Calculated properties

Compound & Space group & Case & Method & Result \\
\hline
Ga1 S2 Y4 & Cmcm, #63 & - & r²SCAN & site magnetic moment (max.) 0.02 μ_B; magnetization 0.01 T; absolute spin polarisation at the Fermi level 3 % \\
Ni15 Sn4 Zr1 & P4/mmm, #123 & - & r²SCAN & ΔHf -0.18 eV per atom \\
chalcopyrite CdSnSb2 & - & (211) surface & r²SCAN & specific surface energy 0.46 J m-2 \\
Cr3 Cu3 Te8 & R-3m, #166 & - & r²SCAN & volumetric mass density 6.52 g cm⁻³; energy above the lowest-energy combination of other phases 34 meV/atom; cohesive energy Ec 3.16 eV per atom; N(EF) 0.43 per eV per atom \\
Ge5 La8 Te1 & I-4, #82 & (112) surface & r²SCAN & specific surface energy 0.90 J m-2 \\
Co4 Mn1 Ta1 & F-43m, #216 & (100) surface & r²SCAN & specific surface energy 2.63 J m-2 \\
B2 MnZn & Pm-3m & transition: Néel & r²SCAN & energy of the spin-disordered state relative to the magnetically ordered state 113 meV per spin; retention of local moment size upon spin disordering 99 %; pressure change on spin disordering 1.6 GPa \\
Ir1 Ni4 Ta1 & F-43m, #216 & - & r²SCAN & volumetric mass density 14.07 g cm⁻³; energy above the lowest-energy combination of other phases 13 meV/atom; cohesive energy Ec 5.93 eV per atom; N(EF) 0.62 per eV per atom \\
cubic antiperovskite Ca3AsN & - & - & diffusion Monte Carlo on cohesion (with LDA's fixed nodes) & DMC cohesive energy 3.84 eV per atom \\
Co2 In1 Zr2 & P4/mbm, #127 & - & r²SCAN & volumetric mass density 7.91 g cm⁻³; energy above the lowest-energy combination of other phases 1 meV/atom; cohesive energy Ec 4.99 eV per atom; N(EF) 0.74 per eV per atom \\
double perovskite La2MgGeO6 & - & - & r²SCAN & ΔHf -3.12 eV per atom \\
Ag2 Mg1 S1 Se3 Si1 & Pc, #7 & - & r²SCAN & rigidity modulus 15 GPa; elastic modulus (E) 41 GPa \\